First-principles data

Compound & Symmetry & Theory & Spin splitting at the conduction edge in HSE06 [meV] & Band gap with spin-orbit coupling in HSE06 [eV] & Share of the valence edge's spins on one axis in HSE06 [%] & Spin splitting at the valence edge in HSE06 [meV] & Linear coefficient of the valence edge's spin splitting in HSE06 [eV Å] & Excess of the least direct gap over the band gap with spin-orbit coupling in HSE06 [eV] & observed \\
\hline
monoclinic Tl₄SiS₄ & Cc, monoclinic & HSE06 with spin-orbit coupling & 70 & 2.22 & 76 & 7 & 0.11 & 0.30 & Tl4SiS4 (phase not stated): band gap = 2.2 eV \\